Calculated properties

C in Fd-3m, Be on C's site next to O on C's site, charge -1, spin 1/2, about Cs symmetry, nucleus: C with 4 C at 1.53 to 1.55 Å, 2.33 Å from the atom with the most spin
functional: DD-PBE0 on HSE06 geometries
isotropic ¹³C hyperfine coupling constant: 35.8 MHz
axial component b of the carbon-13 hyperfine tensor (A∥ = a + 2b): 3.79 MHz
spin density integrated over the atom's Voronoi cell: 0.033 electrons

4H-SiC in P63mc, C on Si's site next to F on C's site, 4H polytype, charge 0, spin 1/2, on the hexagonal site of Si and the quasi-cubic site of C, about Cs symmetry, nucleus: C with 1 C at 1.57 Å and 3 Si at 1.91 to 2.00 Å, 1.57 Å from the atom with the most spin
functional: DD-PBE0 on HSE06 geometries
isotropic ¹³C hyperfine coupling constant: -22.3 MHz
axial component b of the carbon-13 hyperfine tensor (A∥ = a + 2b): 0.60 MHz
spin density integrated over the atom's Voronoi cell: 0.004 electrons